- gas-phase oxygen atom transfer reaction PtCl2(CO)2 + N2O → PtOCl2(CO)2 + N2: transition-state theory with Eckart tunneling on ωB97M-V//ωB97X-D3(BJ) (remark: this method missed its lab check on rates; a lower saddle may exist; needs a change of spin, so may be far slower; a path in another spin may be far faster; strong spin-orbit coupling is left out; a far lower saddle may exist) decadic logarithm of the limiting high-pressure reaction probability per collision for the S = 1 pathway at 100 °C -47.1, decadic logarithm of the limiting high-pressure reaction probability per collision for the S = 1 pathway at 200 °C -37.8, decadic logarithm of the limiting high-pressure reaction probability per collision for the S = 1 pathway at 300 °C -31.7, decadic logarithm of the limiting high-pressure reaction probability per collision for the S = 1 pathway at 400 °C -27.4
- uncovered (110) face of tungsten, band of the W-F stretch of F bonded to Mo and W (mixed with the antisymmetric Mo-F stretch of F bonded to Mo and W; 3 modes per cell) at the reacting site after the step MoF6 → MoF5* + F*, in-plane cell area of 1.1 nm²: PBEsol (remark: such values missed their lab check in r2SCAN+rVV10; the product may have lower forms) intensity-weighted mean harmonic frequency 321 1/cm
- zinc blende AlAs, Te-for-As substitution adjacent to a Si-for-Al substitution, charge 0, C3v symmetry, local vibrational mode: the 2nd highest of 3, mostly of atoms other than the defect's Si, 2-fold degenerate, in a phonon gap: r2SCAN proportion of the vibrational mode's kinetic energy carried by an Al neighbour 2.93 Å away from the Si of the defect (greater share of 2 such neighbours) 0.19, kinetic energy distribution (KED) fraction for the more weakly contributing of 2 Al atoms located 2.93 Å from the defect Si 0.17, modal KE fraction (Al neighbour, 2.94 Å from defect Si) 0.16, squared amplitude of the normalised mass-weighted eigenvector on a nearby As atom (highest value among 3 such atoms) 0.06, fraction of the mode's kinetic energy on a nearby As atom (2nd largest contribution among 3 such atoms) 0.05, squared amplitude of the normalized mass-weighted eigenvector on a nearby As atom (3rd largest value among 3 such atoms) 0.05
- Ba,W-codoped polar orthorhombic Hf0.5Zr0.5O2 (Pca2₁) with 3.12% Ba and 3.12% W on the cation sites, σ = 0, single SQS configuration, Hf15Zr15BaWO64: r2SCAN+rVV10 (remark: not checked against measurements) theoretical bandgap (counting any defect levels) 2.64 eV
- gas-phase formation of WOClF3 and BCl2F from WOF4 and BCl3 via ligand exchange: transition-state theory with Eckart tunneling on ωB97M-V//ωB97X-D3(BJ) (remark: not checked against measurements) log10 per-collision reaction probability (HPL, 100 °C) -7.5, log10 per-collision reaction probability (HPL, 200 °C) -7.0, log10 per-collision reaction probability (HPL, 300 °C) -6.7, log10 per-collision reaction probability (HPL, 400 °C) -6.4
- hexagonal Ti5Si3 (P6_3/mcm, no. 193), interstitial Br diffusion, at the energy maximum along the 3D migration pathway, 2 Si and 6 Ti around Br, host Si pushed off regular sites: r2SCAN (remark: rough, from a coarse k-mesh) relaxation volume ΔV_rel 25.9 Å3
- reaction H2O* + I* → HI* + OH* on η2-CuAl(001): non-spin-polarized r2SCAN+rVV10//rev-vdW-DF2 (remark: the same calculation in rev-vdW-DF2 missed its lab check; these minima needn't be the lowest) Ea (forward, from the last local minimum before the TS) 1.435 eV, barrier of the reverse reaction from the nearest minimum on the product side of the transition state 0.029 eV
- hexagonal VSi2 (P6_222, no. 180): r2SCAN (remark: not checked against measurements) bulk ballistic conductance per unit area along [11-2-3] at room temperature 0.439 ×10¹⁵ S/m²
- amorphous Ga2O3, O atom (bonded to 3 Ga; 2.96 Å from the defect) at an O vacancy holding two H (charge +2; as one H on metal and a hydroxyl; the missing O was bonded to 3 Ga; nearest metals Ga at 1.8 Å, Ga at 1.8 Å, Ga at 2.3 Å, Ga at 2.9 Å and Ga at 3.3 Å): r2SCAN (remark: such values missed their lab check; a learned potential made the glass) nuclear quadrupole coupling constant C_Q of ¹⁷O 6.46 MHz, quadrupolar asymmetry 0.44
- InGaZnO4 in the R3m structure with 11.1% Re occupancy of the Zn positions (dopant density 1.4×10²¹ cm⁻³), Ga/Zn layered crystal (distinct Ga and Zn layers), neutral dopant superlattice, pristine r2SCAN lattice constants, dopant site symmetry 1, without spin-orbit coupling: TASK on r2SCAN geometries (remark: the same calculation in HSE06 missed its lab check; another form is close in energy, and other methods may prefer it) optical effective mass for E ∥ c (pure host, rigid bands, equal electron count) 0.557 m_0, rigid-band optical mass m*_opt perpendicular to c of the undoped crystal at matched electron density 0.444 m_0
- the reaction SiHCl3* → SiHCl2* + Cl* on Si-terminated C54-TiSi2(111) precovered with 4.4 CH3CH(CH3)O per nm², 1.36 nm² cell: harmonic transition-state theory on rev-vdW-DF2 (remark: this method missed its lab check on clean surfaces' barriers; the surface itself rearranges; the layer rearranges into a higher form than its reference, and a lower one may exist; an adsorbed state may be short-lived; the layer has a lower arrangement that the search missed; counts from the reactant's rearranged layer; the search may have missed a lower arrangement of the layer; the barrier may be too low, as DFT didn't follow the whole path; a lower path may have been missed) log10 of the reverse rate constant in s⁻¹ at 300 °C, per site at unit coverages 6.2
- uncovered (110) face of tantalum, C atom (in C5H12AlO; bonded to 3 H and Al) of reacted AlMe2(OiPr) (split into C5H12AlO (on Ta) and H (on Ta)), adsorbed at a surface density of 0.81 × 10¹⁴ per cm²: r2SCAN ΔSCF on r2SCAN+rVV10 geometries (remark: not checked against measurements; other products may be lower) initial-state part of the C 1s shift (relative to C bonded to 3 H and Al in gaseous AlMe2(OiPr), after adding the adsorbate-free surface's work function) 0.96 eV
- bare Cu2O(111), reaction CuCl(NH3)* + H* (on O) → Cu vacancy holding 1 H + CuCl(NH3)(g) at a top Cu atom (originally bonded to 1 O), 1.24 nm² cell: rev-vdW-DF2//r2SCAN+rVV10 (remark: not checked against measurements; a state may be metastable; its electronic state is in doubt) E_des of the etch product 2.06 eV
- amorphous indium gallium oxide with an atomic In:Ga ratio of 1:5, Ga atom (bonded to 4 O; 3.41 Å from the defect) (the lower in coupling of 2 such) at an O vacancy with two H 4.0 and 5.8 Å away (charge +2; as one H on metal and a hydroxyl; the missing O was bonded to 3 Ga; the metals nearest to the vacant site are Ga at 2.1 Å, Ga at 2.2 Å, Ga at 2.6 Å, Ga at 2.8 Å and Ga at 3.0 Å): LAK on r2SCAN geometries (remark: such values missed their lab check; a learned potential made the glass; includes a lasting rearrangement of the glass) C_Q(⁷¹Ga) -23.4 MHz
- amorphous HfO2/amorphous In3GaZn2O8 heterostructure, In atom (bonded to 5 O at 2.04 to 2.34 Å; 2.2 Å from the defect's centre; 3.1 Å into the amorphous In3GaZn2O8 from the interface) at an O vacancy (charge +2; 4.0 Å into the amorphous In3GaZn2O8 from the interface) in a stack: HSE06 ΔSCF (remark: atoms' shifts narrowly missed their lab check; one small model of the interface; atoms move off their sites; the defect has rebonded away from its first site) In 3d binding energy shift relative to the average inside the defect-free amorphous In3GaZn2O8 0.88 eV
- SiH3CH3* → CH3* + SiH3* on I-precovered, Si-terminated TaSi2(10-12) (6.5 I/nm²), in-plane cell area 1.53 nm²: RPBE//rev-vdW-DF2 (remark: the barrier may be far too high, as the path may not begin at the reactant's lowest pose; the surface itself rearranges; the search may have missed a lower arrangement of the layer; only an estimate, as no saddle converged; the clean surface's value is doubtful) change in apparent activation energy relative to the clean surface, both measured from the gas phase 1.96 eV